Computed values

According to GGA-PBEsol, N diffusion along the Σ5 (310)[001] symmetric tilt grain boundary in fcc Rh (remark: the same calculation in r2SCAN missed its lab check) has a diffusion barrier of interstitial N along [001] of 0.55 eV and a diffusion barrier of interstitial N along [1$\bar{3}$0] of 1.00 eV.
According to GGA-PBEsol, N diffusion along the coincidence interface of Rh(111) with N-terminated TiN(111) (16:13 coincidence cell, rotation angle 13.9°, TiN strained by -0.4% and -0.4%) (remark: the same calculation in r2SCAN missed its lab check; an idealized interface) has a diffusion barrier of interstitial N along [$\bar{1}$01] of 1.20 eV and a diffusion barrier of interstitial N along [1$\bar{2}$1] of 1.20 eV.
At the r²SCAN level, diffusion of N along a Σ9 (114)[1$\bar{1}$0] symmetrical tilt grain boundary in body-centred cubic W (remark: this method missed its lab check) shows a diffusion barrier of interstitial N along [1$\bar{1}$0] of 0.94 eV and a diffusion barrier of interstitial N along [22$\bar{1}$] of 2.99 eV.
At the r²SCAN level, N diffusion along the Σ3(112)[1$\bar{1}$0] symmetric tilt GB in bcc Ta (remark: this method missed its lab check) shows a diffusion barrier of interstitial N along [1$\bar{1}$0] of 2.01 eV and a diffusion barrier of interstitial N along [11$\bar{1}$] of 1.99 eV.
According to RPBE, N diffusion along the coincidence-site-lattice interface between Ir(111) and O-terminated α-quartz SiO$_{2}$(0001) (13:4 coincidence cell, rotation angle 13.9°, SiO$_{2}$ strained by -0.4% and -0.4%) (remark: the same calculation in r2SCAN missed its lab check; an idealized interface; some host atoms leave their sites in the lowest form) has a diffusion barrier of interstitial N along [$\bar{1}$01] of 1.66 eV and a diffusion barrier of interstitial N along [1$\bar{2}$1] of 1.66 eV.